First-principles data

## VRu3P2 (space group Pmc21)
DFT-r2SCAN results
V 3d electron count per atom (filled states): 3.9
V 3d-band center vs. EF (occupied states): -1.95 eV
Ru 4d electron count per atom (filled states): 7.2
Ru 4d-band center vs. EF (occupied states): -3.11 eV
P 3p electron count per atom (filled states): 3.4
P 3p-band center vs. EF (occupied states): -5.63 eV

## Sc2MgPt (space group P4/mmm)
DFT-r2SCAN results
Sc 3d electron count per atom (filled states): 1.9
Sc 3d-band center vs. EF (occupied states): -2.00 eV
Pt 5d electron count per atom (filled states): 9.0
Pt 5d-band center vs. EF (occupied states): -3.84 eV

## tetragonal Rh2FeGa intermetallic (space group P4/mmm)
DFT-r2SCAN results
Rh 4d electron count per atom (filled states): 8.4
Rh 4d-band center vs. EF (occupied states): -3.13 eV
Fe 3d electron count per atom (filled states): 6.4
Fe 3d-band center vs. EF (occupied states): -4.08 eV
Ga 4s electron count per atom (filled states): 1.1
Ga 4s-band center vs. EF (occupied states): -7.94 eV

## monoclinic Pd2Ni2Ti2HfAs4 (space group Pm)
DFT-r2SCAN results
Pd 4d electron count per atom (filled states): 9.2
Pd 4d-band center vs. EF (occupied states): -3.83 eV
As 4s electron count per atom (filled states): 1.6
As 4s-band center vs. EF (occupied states): -12.20 eV
As 4p electron count per atom (filled states): 3.8
As 4p-band center vs. EF (occupied states): -4.34 eV